Relaxed structures from a DFT study of a free-standing (001) film of 6 cation layers cut from polar orthorhombic (Pca21) Hf0.5Zr0.5O2; polar axis c, Hf and Zr in alternate planes, 1×2 cell, with 2 × (OH⁻ added on the positive face and H⁺ added on the negative face), doped with 1 Zn for Hf and 1 O vacancy per 53 Å² cell

They can include metastable forms, forms that only their symmetry keeps from distorting, and reference structures, such as a clean host or a free molecule. Many lattices were held, and may come from another functional. Learned potentials proposed many of the starting structures, and made any amorphous part.

A film (4 H, 11 Hf, 49 O, 1 Zn and 12 Zr atoms), relaxed in r2SCAN+rVV10:
77
Lattice="5.0381 0 0 -0.0032 10.4978 0 0 0 30.5" pbc="T T F"
H 1.5 1.88 7.021
O 2.125 1.242 7.397
H 3.458 4.782 7.406
O 2.691 4.172 7.452
O 4.692 5.981 8.076
O 0.615 8.605 8.159
O 0.293 3.195 8.304
O 4.39 0.575 8.675
Zr 3.547 2.43 8.689
Hf 1.194 4.899 8.765
Hf 1.181 10.424 8.798
Zr 4.063 7.7 8.869
O 2.366 6.479 9.736
O 2.769 9.175 9.758
O 2.185 1.292 10.01
O 2.69 3.854 9.999
O 0.393 4.62 10.676
O 4.689 7.199 10.684
O 0.447 9.807 10.725
O 4.518 2.075 10.82
Hf 3.709 0.22 11.128
Zr 1.502 8.048 11.146
Hf 3.629 5.353 11.216
Zr 1.308 2.764 11.3
O 2.343 6.585 12.394
O 2.819 9.223 12.364
O 2.32 1.31 12.491
O 2.736 3.992 12.51
O 4.679 0.613 13.106
O 4.67 5.853 13.084
O 0.509 8.47 13.117
O 0.446 3.252 13.213
Zr 3.717 2.391 13.734
Zr 3.777 7.674 13.687
Hf 1.39 10.282 13.699
Hf 1.361 5.053 13.768
O 2.783 9.101 14.928
O 2.335 1.192 15.005
O 2.769 3.84 15.029
O 2.361 6.453 14.953
O 4.679 1.921 15.636
O 0.424 4.56 15.639
O 4.686 7.152 15.584
O 0.414 9.802 15.583
Hf 3.724 0.145 16.24
Hf 3.708 5.379 16.248
Zr 1.403 8.011 16.186
Zr 1.378 2.758 16.272
O 2.766 9.227 17.447
O 2.343 1.348 17.539
O 2.369 6.595 17.485
O 2.772 3.991 17.575
O 4.662 0.638 18.149
O 4.727 5.887 18.088
O 0.431 8.515 18.057
O 0.428 3.235 18.195
Zr 3.775 7.641 18.713
Hf 1.36 10.287 18.7
Hf 1.396 5.059 18.808
Zr 3.7 2.441 18.865
O 2.763 9.078 19.89
O 2.34 6.519 20.015
O 2.257 1.129 20.061
O 2.746 3.867 20.163
O 0.358 4.572 20.548
O 0.362 9.698 20.559
Zn 1.161 2.743 20.711
O 4.717 7.178 20.732
O 4.544 1.844 20.791
Hf 3.653 0.003 21.089
Zr 3.756 5.405 21.291
Zr 1.535 8.076 21.262
O 2.59 9.488 22.392
O 2.194 6.56 22.548
O 4.071 4.821 23.175
H 4.895 4.406 23.442
H 2.434 6.574 23.479

A film (4 H, 11 Hf, 49 O, 1 Zn and 12 Zr atoms), relaxed in r2SCAN+rVV10:
77
Lattice="5.0381 0 0 -0.0032 10.4978 0 0 0 30.8" pbc="T T F"
H 1.49 1.889 6.992
O 2.118 1.248 7.36
O 2.686 4.176 7.414
H 3.454 4.786 7.369
O 4.687 5.984 8.038
O 0.611 8.608 8.119
O 0.288 3.199 8.262
O 4.385 0.578 8.635
Zr 3.542 2.434 8.65
Hf 1.188 4.902 8.726
Zr 4.059 7.704 8.83
Hf 1.175 10.427 8.759
O 2.361 6.483 9.698
O 2.763 9.178 9.718
O 2.18 1.295 9.972
O 2.685 3.857 9.96
O 0.387 4.623 10.637
O 4.684 7.203 10.645
O 0.441 9.809 10.685
O 4.513 2.078 10.781
Hf 3.704 0.223 11.089
Zr 1.497 8.051 11.108
Hf 3.624 5.357 11.177
Zr 1.303 2.768 11.261
O 2.814 9.226 12.325
O 2.338 6.589 12.357
O 2.315 1.313 12.452
O 2.731 3.996 12.47
O 4.665 5.856 13.045
O 4.675 0.615 13.066
O 0.504 8.473 13.077
O 0.442 3.256 13.174
Zr 3.773 7.678 13.649
Zr 3.713 2.395 13.694
Hf 1.357 5.057 13.729
Hf 1.385 10.285 13.66
O 2.356 6.457 14.917
O 2.778 9.104 14.89
O 2.331 1.195 14.964
O 2.765 3.844 14.987
O 4.683 7.157 15.545
O 0.41 9.803 15.545
O 4.675 1.923 15.591
O 0.419 4.565 15.598
Hf 3.719 0.148 16.198
Zr 1.373 2.762 16.228
Hf 3.705 5.383 16.208
Zr 1.4 8.014 16.15
O 2.763 9.231 17.409
O 2.339 1.352 17.497
O 2.77 3.995 17.532
O 2.366 6.6 17.453
O 4.724 5.895 18.046
O 0.429 8.516 18.025
O 4.659 0.642 18.1
O 0.421 3.242 18.141
Zr 3.776 7.642 18.681
Hf 1.356 10.297 18.658
Zr 3.698 2.443 18.822
Hf 1.391 5.059 18.761
O 2.758 9.08 19.851
O 2.251 1.134 20.021
O 2.341 6.507 19.993
O 2.73 3.865 20.12
O 0.343 4.584 20.489
O 0.353 9.705 20.514
O 4.544 1.845 20.73
Zn 1.15 2.761 20.702
O 4.72 7.177 20.718
Hf 3.645 0.011 21.048
Zr 1.526 8.082 21.208
Zr 3.738 5.381 21.259
O 2.58 9.499 22.356
O 2.256 6.631 22.552
O 4.061 4.564 23.04
H 2.52 6.885 23.439
H 3.489 4.577 23.808

A film (4 H, 11 Hf, 49 O, 1 Zn and 12 Zr atoms), relaxed in r2SCAN+rVV10:
77
Lattice="5.0381 0 0 -0.0032 10.4978 0 0 0 31" pbc="T T F"
H 2.087 1.284 6.999
H 3.239 5.029 7.833
O 2.237 1.214 7.946
O 2.491 4.431 8.013
O 0.052 9.218 8.189
O 4.868 6.309 8.367
O 0.028 3.507 8.557
Zr 3.399 2.692 9.096
Hf 1.097 10.47 9.286
Hf 1.002 5.056 9.397
Zr 4.167 7.863 9.371
O 4.655 1.197 9.896
O 2.569 9.204 10.081
O 2.547 6.531 10.254
O 2.588 3.873 10.522
O 2.231 1.317 10.557
O 0.076 9.284 10.774
O 0.032 6.733 10.895
O 0.145 4.127 11.129
Hf 3.731 0.245 11.561
Zr 1.522 8.011 11.637
Hf 3.643 5.341 11.734
Zr 1.412 2.678 12.071
O 0.354 0.813 12.621
O 2.841 9.289 12.753
O 2.419 6.667 12.903
O 2.645 4.096 12.996
O 2.855 1.408 13.067
O 0.452 8.588 13.416
O 4.741 5.907 13.486
O 0.466 3.231 13.788
Zr 1.484 10.393 14.136
Zr 3.817 7.703 14.202
Hf 1.348 5.052 14.323
Zn 3.781 2.603 14.439
O 2.756 9.118 15.368
O 2.278 1.153 15.547
O 2.363 6.508 15.451
O 2.763 3.909 15.577
O 0.311 9.775 15.875
O 4.715 7.149 16
O 4.708 1.862 16.098
O 0.402 4.601 16.137
Hf 3.709 0.213 16.735
Zr 1.36 2.745 16.704
Zr 1.377 8.074 16.664
Hf 3.687 5.403 16.75
O 2.699 9.287 17.948
O 2.348 1.414 18.047
O 2.348 6.66 17.971
O 2.797 4.059 18.185
O 0.388 3.255 18.48
O 4.742 6.016 18.517
O 0.335 8.615 18.511
O 4.653 0.727 18.644
Hf 1.314 5.044 19.239
Zr 3.711 7.688 19.212
Hf 1.328 10.373 19.219
Zr 3.74 2.521 19.403
O 2.652 9.091 20.441
O 2.254 1.159 20.528
O 2.297 6.475 20.505
O 4.945 4.295 20.576
O 2.432 3.895 20.907
O 0.191 9.67 21.174
O 4.585 1.799 21.295
O 4.707 7.017 21.259
Hf 3.428 0.062 21.748
Hf 3.723 5.346 21.803
Zr 1.451 8.049 21.754
Zr 0.913 3.003 22.015
O 2.27 6.36 23.048
O 2.492 9.279 22.974
O 2.256 1.651 23.071
O 4.825 4.228 23.098
H 2.125 1.343 23.973
H 2.326 6.463 24.001

A film (4 H, 11 Hf, 49 O, 1 Zn and 12 Zr atoms), relaxed in r2SCAN+rVV10:
77
Lattice="5.0381 0 0 -0.0032 10.4978 0 0 0 30.8" pbc="T T F"
H 2.064 1.596 6.977
H 3.27 5.054 7.617
O 2.301 1.345 7.876
O 2.555 4.459 7.895
O 0.098 9.254 8.025
O 4.887 6.351 8.122
O 0.055 3.519 8.213
Hf 1.158 0.007 9.102
Zr 3.52 2.788 9.073
Hf 0.964 5.028 9.143
Zr 4.209 7.865 9.182
O 4.713 1.195 9.767
O 2.606 9.228 9.904
O 2.605 6.576 10.078
O 2.282 1.32 10.435
O 2.373 3.923 10.371
O 0.104 9.246 10.602
O 4.909 3.923 10.746
O 0.095 6.622 10.67
Hf 3.738 0.207 11.397
Zr 1.539 7.982 11.436
Hf 3.607 5.325 11.533
Zr 1.371 2.643 11.884
O 0.333 0.779 12.477
O 2.843 9.244 12.578
O 2.394 6.629 12.728
O 2.607 4.062 12.807
O 2.814 1.367 12.91
O 0.447 8.548 13.238
O 4.733 5.875 13.257
O 0.393 3.244 13.547
Zr 3.813 7.664 14.014
Zr 1.478 10.349 13.962
Hf 1.329 5.025 14.138
Zn 3.753 2.563 14.255
O 2.754 9.074 15.193
O 2.359 6.465 15.272
O 2.261 1.107 15.386
O 2.735 3.865 15.393
O 0.304 9.728 15.709
O 4.718 7.094 15.803
O 4.703 1.819 15.895
O 0.378 4.549 15.942
Zr 1.347 2.701 16.531
Zr 1.369 8.033 16.483
Hf 3.702 0.174 16.557
Hf 3.674 5.359 16.568
O 2.34 6.62 17.792
O 2.692 9.248 17.771
O 2.345 1.378 17.877
O 2.784 4.02 18.005
O 0.373 3.219 18.299
O 4.734 5.976 18.331
O 0.328 8.573 18.336
O 4.651 0.692 18.46
Zr 3.703 7.647 19.033
Hf 1.321 10.331 19.041
Hf 1.305 5.007 19.06
Zr 3.729 2.481 19.227
O 2.29 6.434 20.327
O 2.644 9.05 20.263
O 2.245 1.117 20.354
O 4.939 4.255 20.398
O 2.425 3.854 20.729
O 0.183 9.629 20.997
O 4.577 1.758 21.117
O 4.699 6.975 21.08
Hf 3.42 0.02 21.572
Hf 3.716 5.305 21.625
Zr 1.442 8.008 21.576
Zr 0.905 2.961 21.836
O 2.484 9.237 22.796
O 2.249 1.611 22.895
O 4.817 4.186 22.92
O 2.261 6.319 22.869
H 2.126 1.314 23.802
H 2.32 6.424 23.823

A film (4 H, 11 Hf, 49 O, 1 Zn and 12 Zr atoms), relaxed in r2SCAN+rVV10:
77
Lattice="5.0381 0 0 -0.0032 10.4978 0 0 0 30.4" pbc="T T F"
H 1.499 1.981 6.977
O 2.12 1.346 7.365
O 2.681 4.289 7.43
H 3.447 4.901 7.386
O 4.677 6.099 8.052
O 0.606 8.713 8.159
O 0.285 3.312 8.276
O 4.381 0.687 8.658
Zr 3.537 2.549 8.663
Hf 1.178 5.017 8.74
Hf 1.176 0.044 8.776
Zr 4.048 7.813 8.855
O 2.349 6.599 9.717
O 2.759 9.293 9.729
O 2.173 1.417 9.969
O 2.678 3.977 9.978
O 0.373 4.748 10.645
O 4.665 7.323 10.681
O 0.448 9.928 10.723
O 4.509 2.197 10.775
Hf 3.703 0.347 11.093
Zr 1.49 8.155 11.117
Hf 3.609 5.466 11.21
Zr 1.293 2.891 11.267
O 2.806 9.338 12.325
O 2.315 1.434 12.428
O 2.32 6.704 12.374
O 2.714 4.114 12.503
O 4.665 0.731 13.08
O 4.646 5.966 13.088
O 0.426 3.367 13.163
O 0.499 8.576 13.151
Zr 3.745 7.786 13.644
Hf 1.39 10.419 13.627
Zr 3.696 2.537 13.724
Hf 1.321 5.13 13.799
O 2.355 1.264 14.886
O 2.329 6.581 14.941
O 2.765 9.205 14.882
O 2.756 3.974 15.046
O 4.655 2.064 15.592
O 0.37 4.693 15.641
O 4.623 7.294 15.609
O 0.448 9.954 15.63
Zn 1.359 2.808 15.981
Zr 3.723 0.369 16.122
Zr 1.359 8.136 16.083
Hf 3.672 5.442 16.213
O 2.785 9.382 17.415
O 2.249 1.54 17.451
O 2.295 6.764 17.475
O 2.699 4.169 17.837
O 4.741 6.064 18.004
O 0.407 8.717 18.098
O 4.643 0.965 18.193
Hf 1.363 0.008 18.495
Zr 3.718 7.837 18.544
Zr 3.481 2.513 18.92
Hf 1.381 5.391 18.879
O 0.022 3.866 19.618
O 2.537 9.198 19.901
O 2.12 1.236 19.994
O 2.741 6.595 19.979
O 2.487 3.914 20.454
O 0.319 6.426 20.578
O 4.483 1.637 20.867
O 5.027 9.28 21.04
Hf 3.926 5.187 21.175
Zr 0.998 2.733 21.338
Zr 1.552 7.985 21.273
Hf 3.383 10.461 21.294
O 5.03 4.072 22.382
O 2.728 6.316 22.476
O 2.492 9.186 22.539
O 2.214 1.456 22.572
H 1.939 1.05 23.399
H 2.853 6.409 23.423

A film (4 H, 11 Hf, 49 O, 1 Zn and 12 Zr atoms), relaxed in r2SCAN+rVV10:
77
Lattice="5.0381 0 0 -0.0032 10.4978 0 0 0 30.3" pbc="T T F"
H 1.635 1.879 6.981
O 2.264 1.241 7.35
O 2.843 4.177 7.408
H 3.613 4.785 7.374
O 4.836 5.981 8.067
O 0.782 8.589 8.143
O 0.441 3.205 8.258
O 4.539 0.565 8.585
Zr 3.699 2.422 8.638
Hf 1.353 4.896 8.727
Zr 4.213 7.708 8.844
Hf 1.326 10.427 8.755
O 2.516 6.483 9.705
O 2.916 9.178 9.735
O 2.333 1.291 9.962
O 2.841 3.848 9.954
O 4.675 2.067 10.732
O 0.56 4.624 10.654
O 4.833 7.197 10.664
O 0.58 9.803 10.687
Hf 3.842 0.229 11.108
Zr 1.641 8.058 11.107
Hf 3.797 5.346 11.16
Zr 1.445 2.75 11.269
O 2.486 6.564 12.348
O 2.937 9.216 12.34
O 2.454 1.315 12.433
O 2.894 3.987 12.441
O 4.814 0.636 13.026
O 4.808 5.836 13.096
O 0.615 8.451 13.119
O 0.58 3.296 13.22
Hf 1.591 5.07 13.645
Hf 1.5 10.294 13.646
Zr 3.886 7.651 13.684
Zr 3.838 2.403 13.762
O 2.442 1.154 14.891
O 2.38 6.477 14.911
O 2.857 9.075 14.901
O 2.863 3.937 14.992
O 4.731 1.926 15.567
O 4.739 7.061 15.597
O 0.469 9.803 15.573
Zn 1.429 2.689 16.073
Zr 1.429 8.023 16.101
Zr 3.749 0.221 16.178
Hf 3.744 5.325 16.318
O 0.561 4.517 16.463
O 2.215 1.357 17.438
O 2.343 6.614 17.416
O 2.712 9.235 17.437
O 2.879 3.947 17.687
O 0.306 8.564 18.098
O 4.572 0.767 18.154
O 4.558 5.957 18.308
Hf 1.292 5.024 18.481
Hf 1.283 10.359 18.532
Zr 3.621 7.72 18.726
Zr 3.474 2.376 18.887
O 0.246 3.392 19.186
O 2.04 6.478 19.938
O 2.451 9.139 19.931
O 2.009 1.168 19.976
O 2.501 3.922 20.301
O 4.464 7.068 20.753
O 4.276 1.745 20.897
O 4.988 9.643 20.891
Zr 0.862 2.807 21.138
Zr 1.214 8.074 21.208
Hf 3.2 0.018 21.31
Hf 3.423 5.475 21.26
O 4.943 4.377 21.932
O 2.018 1.569 22.518
O 2.292 9.191 22.51
O 2.205 6.433 22.606
H 1.65 1.186 23.319
H 2.567 6.992 23.305

A film (4 H, 11 Hf, 49 O, 1 Zn and 12 Zr atoms), relaxed in r2SCAN+rVV10:
77
Lattice="5.0381 0 0 -0.0032 10.4978 0 0 0 30.5" pbc="T T F"
H 1.599 1.922 7.014
O 2.232 1.28 7.374
O 2.816 4.211 7.431
H 3.586 4.818 7.396
O 4.808 6.014 8.087
O 0.756 8.622 8.161
O 0.411 3.24 8.274
O 4.51 0.596 8.593
Zr 3.672 2.453 8.659
Hf 1.325 4.928 8.747
Hf 1.295 10.461 8.774
Zr 4.185 7.743 8.86
O 2.488 6.515 9.723
O 2.888 9.211 9.759
O 2.305 1.32 9.989
O 2.81 3.877 9.977
O 4.648 2.096 10.745
O 0.534 4.653 10.674
O 4.807 7.228 10.676
O 0.547 9.835 10.701
Hf 3.812 0.261 11.134
Zr 1.61 8.094 11.126
Hf 3.771 5.379 11.175
Zr 1.414 2.778 11.293
O 2.461 6.599 12.366
O 2.904 9.252 12.369
O 2.425 1.351 12.468
O 2.869 4.02 12.466
O 4.79 0.675 13.038
O 4.783 5.869 13.095
O 0.58 8.484 13.126
O 0.543 3.333 13.243
Hf 1.565 5.108 13.65
Zr 3.856 7.679 13.706
Hf 1.467 10.321 13.674
Zr 3.806 2.431 13.792
O 2.415 1.169 14.939
O 2.347 6.497 14.935
O 2.82 9.092 14.941
O 2.802 3.956 15.039
O 4.71 1.944 15.576
O 4.73 7.047 15.582
O 0.414 9.827 15.562
Zn 1.399 2.704 16.108
Zr 1.384 8.063 16.13
Zr 3.729 0.263 16.228
Hf 3.693 5.361 16.364
O 0.475 4.444 16.621
O 2.291 6.659 17.436
O 2.189 1.416 17.523
O 2.681 9.299 17.484
O 2.823 4.015 17.799
O 0.262 8.663 18.07
O 4.593 0.906 18.203
O 4.575 6.104 18.201
Hf 1.227 5.08 18.554
Hf 1.255 10.392 18.613
Zr 3.604 7.766 18.742
Zr 3.412 2.411 19.001
O 4.911 3.892 19.663
O 2.163 6.459 19.924
O 2.435 9.126 19.976
O 2.003 1.175 20.066
O 2.324 3.835 20.369
O 4.613 6.933 20.726
O 4.321 1.694 20.91
O 4.986 9.548 20.916
Hf 3.634 5.255 21.106
Zr 1.297 7.964 21.267
Zr 0.816 2.814 21.381
Hf 3.225 10.458 21.359
O 4.811 4.209 22.326
O 2.293 6.206 22.435
O 2.332 9.131 22.548
O 2.042 1.519 22.618
H 2.483 6.324 23.369
H 1.798 1.186 23.486

A film (4 H, 11 Hf, 49 O, 1 Zn and 12 Zr atoms), relaxed in r2SCAN+rVV10:
77
Lattice="5.0381 0 0 -0.0032 10.4978 0 0 0 30.4" pbc="T T F"
H 1.941 1.907 6.998
H 3.849 4.796 7.332
O 2.55 1.262 7.391
O 3.089 4.182 7.425
O 0.107 6.032 7.888
O 0.676 3.207 8.221
O 1.069 8.662 8.301
Zr 3.938 2.505 8.713
Hf 1.562 4.914 8.704
Zr 4.453 7.687 8.739
Hf 1.596 0.037 8.829
O 4.79 0.631 8.785
O 2.776 6.519 9.539
O 3.225 9.254 9.667
O 2.55 1.388 10.012
O 3.03 3.908 9.982
O 0.049 7.249 10.548
O 0.727 4.674 10.596
O 4.892 2.163 10.838
Zr 1.943 8.054 10.852
O 0.9 9.867 10.886
Hf 4.115 0.286 11.119
Zr 1.674 2.876 11.344
Hf 3.979 5.402 11.253
O 2.648 6.724 12.178
O 3.11 9.221 12.303
O 2.68 1.368 12.412
O 3.077 4.025 12.504
O 4.945 5.99 12.982
O 4.984 0.657 13.064
O 0.745 3.285 13.474
Hf 1.727 10.309 13.483
Zn 1.583 5.151 13.57
Zr 3.919 7.58 13.729
Zr 3.967 2.449 13.753
O 0.676 8.584 13.859
O 2.433 6.433 14.814
O 2.393 1.169 14.879
O 2.923 9.19 14.956
O 2.977 3.824 15.12
O 4.74 1.763 15.632
O 4.688 6.984 15.674
Zr 1.401 7.995 15.929
Zr 1.442 2.772 16.026
Hf 3.599 0.172 16.361
Hf 3.57 5.392 16.365
O 0.31 9.657 16.541
O 0.31 4.38 16.587
O 2.053 1.321 17.407
O 2.043 6.551 17.375
O 2.578 9.103 17.529
O 2.533 3.858 17.696
O 4.331 0.802 18.285
O 4.332 6.01 18.284
Hf 1.013 10.222 18.527
Hf 1.018 5.009 18.599
Zr 3.242 7.62 18.935
Zr 3.164 2.316 19.045
O 4.99 8.623 19.158
O 4.886 3.465 19.3
O 1.611 1.163 19.982
O 1.759 6.435 19.966
O 2.197 9.186 20.072
O 2.121 3.914 20.371
O 4.1 6.916 20.919
O 3.9 1.706 20.953
Zr 0.472 2.787 21.226
Zr 0.704 8.176 21.26
Hf 2.757 0.005 21.544
Hf 2.987 5.433 21.472
O 4.515 9.658 21.668
O 4.507 4.277 22.085
O 1.6 1.583 22.632
O 1.864 9.124 22.641
O 1.74 6.463 22.694
H 2.074 7.182 23.258
H 1.167 1.201 23.402

A film (4 H, 11 Hf, 49 O, 1 Zn and 12 Zr atoms), relaxed in r2SCAN+rVV10:
77
Lattice="5.0381 0 0 -0.0032 10.4978 0 0 0 30.3" pbc="T T F"
H 3.775 0.292 7.012
H 3.479 5.037 7.161
O 3.088 0.918 7.309
O 2.759 4.391 7.291
O 0.088 9.416 7.647
O 4.857 6.343 7.919
O 0.331 3.275 7.996
Zr 3.578 2.618 8.406
Zn 1.484 10.464 8.374
Hf 1.17 5.05 8.552
Zr 4.221 8.112 8.768
O 2.642 9.185 9.55
O 2.32 6.524 9.591
O 2.172 1.304 9.663
O 2.633 3.877 9.773
O 4.567 1.882 10.2
O 0.133 9.543 10.282
O 0.285 4.555 10.39
O 4.674 7.136 10.569
Hf 3.592 0.195 10.876
Zr 1.261 2.723 10.946
Hf 3.578 5.401 10.983
Zr 1.43 8.04 10.977
O 2.276 1.324 12.213
O 2.262 6.565 12.225
O 2.705 9.246 12.182
O 2.681 3.966 12.257
O 4.669 0.641 12.716
O 0.353 3.236 12.864
O 4.597 5.838 12.901
O 0.419 8.493 12.943
Zr 3.655 2.399 13.472
Hf 1.301 5.018 13.506
Zr 3.697 7.653 13.482
Hf 1.304 10.293 13.492
O 2.299 1.164 14.747
O 2.709 9.083 14.745
O 2.707 3.816 14.807
O 2.274 6.429 14.75
O 4.649 1.85 15.299
O 0.341 4.528 15.351
O 4.605 7.147 15.368
O 0.341 9.797 15.387
Hf 3.638 0.138 16.034
Zr 1.302 2.716 15.995
Hf 3.65 5.367 16.007
Zr 1.314 7.995 15.979
O 2.287 1.346 17.294
O 2.291 6.586 17.27
O 2.678 9.222 17.278
O 2.727 3.993 17.427
O 0.319 3.21 17.737
O 4.683 5.937 17.79
O 4.601 0.687 17.926
O 0.32 8.52 17.894
Hf 1.27 4.997 18.515
Zr 3.658 7.622 18.508
Hf 1.272 10.305 18.499
Zr 3.681 2.466 18.687
O 2.602 9.033 19.745
O 2.205 1.102 19.793
O 4.894 4.231 19.848
O 2.248 6.412 19.797
O 2.383 3.832 20.169
O 4.659 6.95 20.548
O 0.139 9.623 20.499
O 4.527 1.744 20.569
Hf 3.371 0.003 21.039
Zr 1.396 7.997 21.049
Hf 3.674 5.285 21.083
Zr 0.861 2.942 21.285
O 2.206 1.592 22.345
O 2.226 6.296 22.334
O 2.441 9.222 22.272
O 4.778 4.163 22.374
H 2.068 1.281 23.245
H 2.286 6.395 23.288

A film (4 H, 11 Hf, 49 O, 1 Zn and 12 Zr atoms), relaxed in r2SCAN+rVV10:
77
Lattice="5.0381 0 0 -0.0032 10.4978 0 0 0 30.9" pbc="T T F"
H 3.254 0.719 7.008
H 3.551 4.902 7.788
O 3.01 0.907 7.918
O 2.809 4.26 7.865
O 4.83 6.087 8.342
O 0.397 3.16 8.609
O 0.422 8.999 8.631
Zr 3.617 2.558 9.062
Hf 1.216 4.936 9.114
Zr 4.107 7.775 9.215
Zn 1.543 10.381 9.209
O 2.394 6.488 10.063
O 2.893 9.173 10.241
O 2.283 1.301 10.284
O 2.682 3.866 10.381
O 4.618 1.906 10.866
O 0.326 4.568 10.961
O 4.749 7.176 11.009
O 0.463 9.85 11.322
Zr 1.477 8.124 11.522
Hf 3.698 0.189 11.592
Zr 1.312 2.723 11.575
Hf 3.615 5.403 11.582
O 2.297 6.606 12.75
O 2.306 1.344 12.835
O 2.792 9.226 12.832
O 2.698 4.005 12.857
O 4.625 5.88 13.424
O 4.632 0.676 13.494
O 0.367 3.261 13.457
O 0.464 8.453 13.598
Zr 3.662 2.441 14.123
Hf 1.306 5.056 14.092
Zr 3.703 7.68 14.097
Hf 1.317 10.284 14.069
O 2.282 6.453 15.327
O 2.264 1.191 15.356
O 2.685 3.855 15.414
O 2.707 9.114 15.362
O 0.317 4.56 15.916
O 4.605 1.914 15.966
O 4.599 7.162 15.981
O 0.334 9.829 16.001
Hf 3.624 0.17 16.636
Zr 1.29 2.747 16.607
Hf 3.64 5.393 16.62
Zr 1.301 8.035 16.578
O 2.269 1.377 17.905
O 2.275 6.617 17.863
O 2.667 9.254 17.886
O 2.708 4.023 18.033
O 0.302 3.253 18.341
O 4.666 5.965 18.4
O 4.583 0.718 18.543
O 0.308 8.548 18.499
Hf 1.256 5.031 19.127
Zr 3.642 7.657 19.108
Hf 1.257 10.337 19.106
Zr 3.667 2.494 19.294
O 2.188 1.135 20.403
O 2.236 6.447 20.399
O 2.589 9.066 20.351
O 4.88 4.262 20.457
O 2.367 3.866 20.778
O 0.126 9.656 21.106
O 4.511 1.779 21.179
O 4.647 6.983 21.155
Hf 3.357 0.036 21.646
Hf 3.66 5.319 21.69
Zr 1.383 8.031 21.655
Zr 0.846 2.975 21.895
O 2.21 6.329 22.939
O 2.427 9.255 22.878
O 2.189 1.625 22.954
O 4.764 4.198 22.983
H 2.053 1.313 23.854
H 2.27 6.429 23.892

A film (4 H, 11 Hf, 49 O, 1 Zn and 12 Zr atoms), relaxed in r2SCAN+rVV10:
77
Lattice="5.0381 0 0 -0.0032 10.4978 0 0 0 30.4" pbc="T T F"
H 1.479 2.141 7.011
H 3.491 4.976 7.189
O 2.149 1.476 7.26
O 2.744 4.384 7.368
O 0.277 3.388 8.013
O 4.997 6.481 8.078
O 4.513 0.606 8.228
Zr 3.648 2.52 8.509
Zr 1.294 0.053 8.636
Hf 1.199 5.072 8.643
Zn 3.833 7.619 9.006
O 2.637 9.097 9.445
O 2.323 6.445 9.78
O 2.24 1.272 9.86
O 2.676 3.835 9.871
O 0.361 9.74 10.383
O 4.598 1.995 10.501
O 0.337 4.611 10.514
O 4.564 7.239 10.888
Hf 3.714 0.189 11.005
Zr 1.386 7.99 11.035
Zr 1.312 2.803 11.148
Hf 3.617 5.38 11.143
O 2.743 9.244 12.192
O 2.335 1.334 12.335
O 2.249 6.565 12.346
O 2.721 3.982 12.399
O 4.707 0.624 12.854
O 0.421 3.26 13.026
O 0.483 8.519 13.038
O 4.606 5.804 13.076
Zr 3.751 7.664 13.519
Zr 3.71 2.403 13.599
Hf 1.391 10.297 13.578
Hf 1.351 5.06 13.666
O 2.789 9.104 14.801
O 2.366 1.181 14.856
O 2.779 3.841 14.925
O 2.344 6.468 14.86
O 4.714 1.879 15.413
O 4.679 7.177 15.449
O 0.427 4.561 15.51
O 0.426 9.826 15.486
Hf 3.718 0.153 16.132
Zr 1.376 2.735 16.116
Hf 3.721 5.409 16.112
Zr 1.38 8.021 16.07
O 2.365 1.366 17.397
O 2.362 6.613 17.372
O 2.75 9.244 17.363
O 2.806 4.018 17.537
O 0.404 3.221 17.864
O 4.754 5.967 17.894
O 4.673 0.708 18.023
O 0.391 8.546 17.99
Hf 1.342 5.023 18.617
Zr 3.729 7.65 18.609
Hf 1.345 10.33 18.595
Zr 3.75 2.491 18.792
O 2.671 9.061 19.84
O 2.277 1.127 19.891
O 2.315 6.44 19.898
O 4.965 4.268 19.956
O 2.453 3.86 20.276
O 0.209 9.652 20.594
O 4.597 1.774 20.673
O 4.724 6.984 20.653
Hf 3.441 0.031 21.138
Zr 1.464 8.026 21.148
Hf 3.74 5.316 21.187
Zr 0.928 2.975 21.39
O 2.271 1.62 22.444
O 2.286 6.325 22.436
O 2.511 9.25 22.369
O 4.841 4.192 22.48
H 2.133 1.306 23.342
H 2.344 6.425 23.389

A film (4 H, 11 Hf, 49 O, 1 Zn and 12 Zr atoms), relaxed in r2SCAN+rVV10:
77
Lattice="5.0381 0 0 -0.0032 10.4978 0 0 0 30.4" pbc="T T F"
H 1.378 2.241 6.98
H 3.452 5.061 7.197
O 2.033 1.615 7.332
O 2.692 4.482 7.358
O 4.47 0.718 7.907
O 0.204 3.553 7.935
O 4.968 6.59 8.205
Zr 3.625 2.572 8.401
Hf 1.17 5.152 8.656
Zr 1.076 0.32 8.812
Zn 3.812 7.779 9.088
O 2.606 9.247 9.568
O 2.311 6.515 9.821
O 2.429 1.385 9.9
O 2.711 3.894 9.872
O 4.916 1.763 10.196
O 0.234 9.662 10.341
O 0.33 4.589 10.532
Hf 3.661 0.175 11.045
O 4.541 7.256 10.988
Zr 1.38 2.843 11.135
Zr 1.375 8.016 11.058
Hf 3.617 5.415 11.151
O 2.715 9.255 12.249
O 2.356 1.359 12.369
O 2.749 3.992 12.416
O 2.227 6.567 12.376
O 4.732 0.667 12.832
O 0.416 3.268 12.995
O 4.597 5.803 13.127
O 0.466 8.554 13.084
Zr 3.748 7.662 13.537
Zr 3.726 2.423 13.643
Hf 1.381 10.318 13.626
Hf 1.349 5.062 13.679
O 2.792 9.112 14.837
O 2.377 1.192 14.894
O 2.337 6.471 14.888
O 2.773 3.848 14.951
O 4.73 1.877 15.434
O 0.419 4.552 15.524
O 4.676 7.186 15.483
O 0.429 9.839 15.525
Hf 3.723 5.419 16.133
Zr 1.382 8.025 16.096
Hf 3.716 0.154 16.17
Zr 1.384 2.743 16.152
O 2.368 1.372 17.433
O 2.362 6.618 17.4
O 2.75 9.248 17.398
O 2.806 4.024 17.563
O 0.404 3.228 17.892
O 4.756 5.97 17.92
O 0.392 8.55 18.022
O 4.675 0.714 18.057
Hf 1.345 5.03 18.646
Zr 3.73 7.653 18.637
Hf 1.345 10.333 18.63
Zr 3.752 2.497 18.826
O 2.278 1.132 19.926
O 2.319 6.443 19.928
O 2.675 9.064 19.873
O 4.969 4.272 19.986
O 2.457 3.863 20.304
O 0.213 9.657 20.626
O 4.599 1.779 20.704
O 4.728 6.987 20.683
Hf 3.444 0.035 21.17
Hf 3.745 5.32 21.217
Zr 1.468 8.029 21.179
Zr 0.932 2.979 21.42
O 2.513 9.254 22.401
O 2.274 1.625 22.476
O 4.846 4.196 22.51
O 2.289 6.328 22.466
H 2.139 1.316 23.377
H 2.345 6.426 23.42
